Calculated properties

PBEsol+D3 predicts that a neutral Mg monovacancy (V(Mg)) in ordered Mg0.5Zn0.5O (space group P4/mmm, no. 123) (biaxially strained by +3% in the (001) plane, cell of 32 atoms) (remark: doubtful) has a net spin moment of the cell of 0.321 μB and a largest spin moment on one atom of 0.032 μB.